First-principles data

* KBaZnAlTe4 (#23): r²SCAN+rVV10 B0 33 GPa